DFT results

Task: estimate the DFT (r2SCAN) result for A15 V3Pt (space group #223).
Answer: lattice constant a 4.783 Å, density 10.56 g/cm³, mean distance to the nearest neighbour 2.462 Å, shortest distance from V to its first shell of neighbours 2.392 Å and longest distance from V to its first shell of neighbours 2.929 Å
Experiment gives it a = 4.808 Å (cubic).

Q: What does hybrid DFT (HSE06) give for Ag2SiTeO6 (space group #146)?
A: The lattice constant a is 4.981 Å, the lattice constant c is 17.28 Å, the density is 6.270 g/cm³ and the mean distance to the nearest neighbour is 1.930 Å.